Computed values

An ordered monolayer of the thiol C4H10S (R-SH → RS* + H*, R = butyl, H* on a surface anion) on bare monoclinic ZrO2(-111) substrate (packing density 2.25 molecules/nm², 1 per supercell) was studied in r²SCAN+rVV10 on rev-vdW-DF2 geometries (remark: this kind of calculation missed its lab check; such changes were mostly too negative), where its ΔWF upon coating (vacuum-level offset, band bending not included) equals -0.60 eV.

An ordered monolayer of the carboxylic acid C12H24O2 (R-COOH → RCOO* + H*, R = undecyl, H* on a surface anion) on bare monoclinic HfO2(-111) substrate (packing density 4.58 molecules/nm², 2 per supercell) was studied in optB88-vdW on rev-vdW-DF2 geometries (remark: this kind of calculation missed its lab check; such changes were mostly too negative), where its ΔWF upon coating (vacuum-level offset, band bending not included) equals -1.42 eV.

Within r²SCAN+rVV10 on rev-vdW-DF2 geometries, an ordered monolayer of the phosphonic acid C8H19O3P (R-PO(OH)2 → RPO3H* + ½ H2, R = octyl) on bare Cu(111) substrate (packing density 3.64 molecules/nm², 1 per supercell) (remark: this kind of calculation missed its lab check; such changes were mostly too negative) is found to have a Φ_coated − Φ_uncoated of -1.02 eV.

An ordered monolayer of the sulfonic acid C6H6O3S (R-SO3H → RSO3* + ½ H2, R = phenyl) on bare W(110) substrate (packing density 3.54 molecules/nm², 1 per supercell) was studied in BEEF-vdW on rev-vdW-DF2 geometries (remark: this kind of calculation missed its lab check; such changes were mostly too negative), where its Φ_coated − Φ_uncoated equals -2.98 eV.

An ordered monolayer of the thiol C7H8S (R-SH → RS* + ½ H2, R = benzyl) on bare Ru(0001) substrate (packing density 3.97 molecules/nm², 2 per supercell) was studied in rev-vdW-DF2 (remark: this kind of calculation missed its lab check; such changes were mostly too negative), where its Φ_coated − Φ_uncoated equals -1.93 eV.

Within optB88-vdW on rev-vdW-DF2 geometries, an ordered monolayer of the thiol C2H6S (R-SH → RS* + H*, R = ethyl, H* on a surface anion) on bare (111) surface of Cu2O (packing density 4.84 molecules/nm², 3 per supercell) (remark: this kind of calculation missed its lab check; such changes were mostly too negative; a non-stoichiometric surface may be more stable; the molecules pull a cation off the surface, and may etch it) is found to have a ΔWF upon coating (vacuum-level offset, band bending not included) of -1.49 eV.

Within r²SCAN+rVV10 on rev-vdW-DF2 geometries, an ordered monolayer of the thiol C4H10S (R-SH → RS* + ½ H2, R = butyl) on bare Ir(111) substrate (packing density 5.24 molecules/nm², 1 per supercell) (remark: this kind of calculation missed its lab check; such changes were mostly too negative) is found to have a Φ_coated − Φ_uncoated of -2.31 eV.

Within r²SCAN+rVV10 on rev-vdW-DF2 geometries, an ordered monolayer of the phosphonic acid C18H39O3P (R-PO(OH)2 → RPO3H* + H*, R = octadecyl, H* on a surface anion) on bare wurtzite ZnO(10-10) (3.98 molecules per nm², 2 per cell) (remark: this kind of calculation missed its lab check; such changes were mostly too negative; a proton has passed between the heads, so the equation gives their average form) is found to have a ΔWF upon coating (vacuum-level offset, band bending not included) of -0.22 eV.

An ordered monolayer of the phosphonic acid C11H25O4P (R-PO(OH)2 → RPO3H* + ½ H2, R = 11-hydroxyundecyl) on bare Co(0001) substrate (packing density 4.76 molecules/nm², 1 per supercell) was studied in r²SCAN+rVV10 on rev-vdW-DF2 geometries (remark: this kind of calculation missed its lab check; such changes were mostly too negative), where its Φ_coated − Φ_uncoated equals -1.33 eV.

An ordered monolayer of the phosphonic acid C6H7O3P (R-PO(OH)2 → RPO3H* + ½ H2, R = phenyl) on bare (100) surface of TiN (packing density 3.74 molecules/nm², 1 per supercell) was studied in rev-vdW-DF2 (remark: this kind of calculation missed its lab check; such changes were mostly too negative), where its Φ_coated − Φ_uncoated equals 0.17 eV.

An ordered monolayer of the thiol C2H6S (R-SH → RS* + ½ H2, R = ethyl) on bare Ag(111) substrate (packing density 5.56 molecules/nm², 2 per supercell) was studied in rev-vdW-DF2 (remark: this kind of calculation missed its lab check; without the metal adatoms that real thiolates bind; such changes were mostly too negative), where its Φ_coated − Φ_uncoated equals -0.62 eV.

Within optB88-vdW on rev-vdW-DF2 geometries, an ordered monolayer of the thiol C4H10S (R-SH → RS* + ½ H2, R = butyl) on bare Ta(110) substrate (packing density 4.35 molecules/nm², 1 per supercell) (remark: this kind of calculation missed its lab check; such changes were mostly too negative; noisy by about 0.05 eV) is found to have a Φ_coated − Φ_uncoated of -2.39 eV.

Within rev-vdW-DF2, an ordered monolayer of the phosphonic acid C12H27O3P (R-PO(OH)2 → RPO3H* + H*, R = dodecyl, H* on a surface anion) on clean anatase TiO2(101) surface (packing density 2.58 molecules/nm², 1 per supercell) (remark: this kind of calculation missed its lab check; such changes were mostly too negative) is found to have a ΔWF upon coating (vacuum-level offset, band bending not included) of -1.36 eV.

Within optB88-vdW on rev-vdW-DF2 geometries, an ordered monolayer of the alkene C20H40 (Si-H* + R-CH=CH2 → Si-CH2CH2R*, R = octadecyl) on Si(111):H (1 H per topmost Si) (packing density 3.91 molecules/nm², 2 per supercell) (remark: this kind of calculation missed its lab check; such changes were mostly too negative) is found to have a ΔWF upon coating (vacuum-level offset, band bending not included) of -0.75 eV.

Within r²SCAN+rVV10 on rev-vdW-DF2 geometries, an ordered monolayer of the thiol C6H6S (R-SH → RS* + ½ H2, R = phenyl) on bare Mo(110) (4.77 molecules per nm², 2 per cell) (remark: this kind of calculation missed its lab check; such changes were mostly too negative) is found to have a Φ_coated − Φ_uncoated of -1.80 eV.

Within r²SCAN+rVV10 on rev-vdW-DF2 geometries, an ordered monolayer of the thiol C11H22S (R-SH → RS* + H*, R = undec-10-enyl, H* on a surface anion) on Al2O3(0001) (α phase, clean surface) (packing density 2.56 molecules/nm², 1 per supercell) (remark: this kind of calculation missed its lab check; such changes were mostly too negative) is found to have a ΔWF upon coating (vacuum-level offset, band bending not included) of 0.81 eV.

An ordered monolayer of the aminosilane C16H21NSi (O-H* + R-SiMe2(NMe2) → O-SiMe2R* + HNMe2, R = biphenyl-4-yl) on α-cristobalite SiO2(101) with 4.9 single silanols per nm² (2.45 molecules per nm², 2 per cell) was studied in rev-vdW-DF2 (remark: this kind of calculation missed its lab check; such changes were mostly too negative), where its ΔWF upon coating (vacuum-level offset, band bending not included) equals -0.69 eV.

Within rev-vdW-DF2, an ordered monolayer of the thiol C12H26S (R-SH → RS* + H*, R = dodecyl, H* on a surface anion) on bare rutile SnO2(110) (4.66 molecules per nm², 2 per cell) (remark: this kind of calculation missed its lab check; sensitive to the slab's thickness; such changes were mostly too negative; the slab's gap closes, so charge may pass between its sides) is found to have a ΔWF upon coating (vacuum-level offset, band bending not included) of -2.50 eV.

Within rev-vdW-DF2, an ordered monolayer of the thiol C4H10S (R-SH → RS* + ½ H2, R = butyl) on bare Au(111) (3.92 molecules per nm², 2 per cell) (remark: this kind of calculation missed its lab check; without the metal adatoms that real thiolates bind; such changes were mostly too negative; without the herringbone reconstruction) is found to have a Φ_coated − Φ_uncoated of -1.34 eV.

Within BEEF-vdW on rev-vdW-DF2 geometries, an ordered monolayer of the thiol C18H38S (R-SH → RS* + H*, R = octadecyl, H* on a surface anion) on bare monoclinic WO3(001) substrate (packing density 1.84 molecules/nm², 1 per supercell) (remark: this kind of calculation missed its lab check; such changes were mostly too negative; protons moved, so the layer isn't quite the equation's product) is found to have a ΔWF upon coating (vacuum-level offset, band bending not included) of -1.18 eV.